Simulation summary

Gd₃CuSiS₇ (#173); r²SCAN; S 3p PDOS per atom integrated over occupied states 4.7; band center ε_3p − E_VBM of occupied S states -2.73 eV
ZrTa(PO₄)₃ (#161); r²SCAN shifted to the HSE06 gap; refractive index at 589 nm (E ⊥ c) 1.72; real part of the refractive index for E ∥ c at 589 nm 1.71
Sr4Sn4O11 (P1); r²SCAN; r2SCAN E_g w/o SOC 1.47 eV
Hf₃Rh₄Al (#123); r²SCAN; reflection dip wavelength λ_dip 520 nm; reflectance at the dip 34 %